Calculations on Br3 Cl1 La4 O4 (space group Amm2) with HSE06 yield a calculated E<sub>g</sub>^dir of 5.43 eV, a volumetric mass density of 5.77 g/cm3 and a formation energy ΔE<sub>cp</sub> relative to the most competing phases of 6 meV per atom.
With r2SCAN, we obtain for Sr2ScMoO6 (space group I4/m) a maximum local moment m<sub>max</sub> of 0.52 Bohr magnetons, a net magnetization of 0.09 T, a Fermi-level spin polarization magnitude of 100 % and an energy of the lowest non-ferromagnetic order relative to the ferromagnetic state of 18 meV per magnetic atom.